Calculated properties

crystal  case  functional  remark  ¹⁷O QCC (C_Q) [MHz]  asymmetry η_Q of the quadrupole coupling tensor
amorphous In-Ga-Zn oxide (In:Ga:Zn = 1:3:2)  O atom (bonded to 1 In, 1 Ga and 2 Zn; 3.79 Å from the defect) at interstitial H (charge +1; as a hydroxyl; nearest metals Ga at 2.4 Å, Ga at 2.5 Å, Ga at 2.5 Å, Zn at 2.6 Å and In at 3.1 Å)  r2SCAN  such values missed their lab check; a learned potential made the glass  -1.78  0.71